Nb₄₈Si₁₅Sb (space group P1) by r2SCAN meta-GGA => G-modulus 75 GPa, E 198 GPa
Au₂TiAl (space group Fm3̄m) by DFT (PBEsol) => G-modulus 27 GPa, E 75 GPa
B2 IrAl by r2SCAN meta-GGA => G-modulus 131 GPa, E 334 GPa
CaYIn₆ (space group P4/mmm) by r2SCAN meta-GGA => G-modulus 26 GPa, E 68 GPa